| crystal | space group | system | method | remark | result |
|---|---|---|---|---|---|
| tetragonal ZrGa₂ | I4₁/amd | (116) slab | DFT (r2SCAN) | - | vacuum work function 4.26 eV |
| Tm3Pt3Ga8 | Immm | - | DFT (r2SCAN) | - | volume 17.6 Å³/atom |
| cubic Ca₄Al₆O₁₃ | I-43m | (110) slab | r2SCAN+rVV10 | a learned potential puts a cut that couldn't be used 1.15 J/m² lower | semi-local DFT electron affinity (EA) 2.47 eV; semi-local DFT ionization potential (IP) 6.90 eV |
| triclinic Sb₃AsI₁₂Br₈Cl₂₄ | P-1 | - | DFT (r2SCAN) | - | r2SCAN electronic dielectric constant 4.85 |
| orthorhombic Rh₂(TeO₃)₃ | Pnma | (100) slab | the study of adsorption in HSE06+D4 (starting from r2SCAN's structures) | - | O* adsorption energy ΔE_ads (hybrid DFT, HSE06+D4) 2.55 eV; ΔE_ads(OH) at the HSE06-D4 level 0.45 eV; oxygen adsorption energy minus OH adsorption energy from HSE06 with the D4 dispersion correction 2.10 eV |
| K2Si2O5 | Cmme | - | DFT (r2SCAN) | - | K_0 50 GPa |
| rhombohedral Rb₂Ni₉In₈Ga₃ | R-3m | - | r2SCAN+rVV10 | - | ρ 7.02 g/cm^3; energy relative to competing phases 71 meV/atom; atomisation energy per atom 3.68 eV per atom; N(E_F) 0.33 per eV per atom |
| C40 TaGe2 | P6422 | - | DFT (r2SCAN) | - | K_0 163 GPa |
| rhombohedral Fe₆Rh₇Ga | R-3 | - | DFT (r2SCAN) | - | modulus of rigidity 84 GPa; Young's modulus (Y) 223 GPa |
| triclinic BiAsO₃ | P-1 | - | DFT (r2SCAN) | - | E_f -1.29 eV per atom |
| rhombohedral CaAu₃Ta₆Nb₅O₃₀ | R3 | - | DFT (r2SCAN) | - | E_f -2.71 eV per atom |
| KTh2Ga2Ge2N2 | R-3m | - | r2SCAN+rVV10 | - | E_f -0.96 eV per atom |